Within DFT-r2SCAN, a (10-10) film of CrPdP (about 11 Å thick, with Mn for the outermost Cr) is found to have an E_vac − EF of 4.14 eV.

Within DFT-HSE06, Zn at the Mg position (Zn_Mg) in SrCa3Mg (space group Pm-3m, No. 221) (1 in 6) is found to have a substitution energy E_sub of 0.00 eV.

The (110) surface of Sc5Ag4Zn (space group P4/mmm) (7.2 Å film) was studied in DFT-r2SCAN, where its DOS near EF (about ±0.2 eV) equals 1.036 states/eV per atom.

Within HSE06+D3, bismuth(III) telluride (space group Pnma, No. 62) is found to have a crystal density of 7.643 g/cm³, a mean nearest-neighbor separation of 2.956 Å, an a-axis lattice constant of 13.10 Å, a b lattice parameter of 4.333 Å, a lattice parameter c of 12.26 Å and an average bond length from Te to its 3 closest atoms of 3.096 Å. Measurements on Bi2Te3 (tetradymite, R-3m) find a density of 7.7 g/cm³.

A (010) slab of ScSbTe (space group Pnma, No. 62) (4.0 Å film) was studied in optPBE-vdW, where its DOS near EF (about ±0.2 eV) equals 1.057 states/eV per atom.

Within DFT-r2SCAN, a (10-10) film of LaNi2Ga (about 11 Å thick (on the ordered crystal's own axes), with Y for the outermost La) is found to have a DOS near EF (about ±0.2 eV) of 0.715 states/eV per atom.

Within HSE12s+SOC, a (010) slab of ZnBi2O4 (space group C2/m, No. 12) (8.5 Å film) is found to have a calculated band gap Eg of 3.05 eV.

Within HSE12, a (11-20) slab of RbLiSnF6 (space group P312, No. 149) (10.8 Å film) (remark: doubtful: it includes the strain energy of another functional's geometry) is found to have a surface energy γ of 0.69 J/m².

A (001) slab of Rb3Mn2Br7 (space group I4/mmm, No. 139) (13.6 Å film) was studied in HISS (remark: not the ground state), where its E_vac − E_VBM equals 6.03 eV.

Within rev-vdW-DF2, a (100) slab of HfAuAg (space group P4/nmm, No. 129) (10.3 Å film) (remark: doubtful) is found to have a DOS near EF (about ±0.2 eV) of 0.519 states/eV per atom.

The neutral Ba vacancy (V_Ba) (4-fold site) in Ba8IrO2 (space group P-1, No. 2) (33-atom cell) was studied in DFT-r2SCAN, where its average displacement of first-nearest-neighbor atoms away from the defect site equals 2.098 Å and its greatest distance moved by any host atom equals 2.099 Å.

Within DFT-r2SCAN, the neutral La vacancy (V_La) (15-fold site) in La3GaO (space group C2/m, No. 12) (30-atom cell) is found to have a DOS near EF (about ±0.4 eV) of 0.840 states/eV per atom.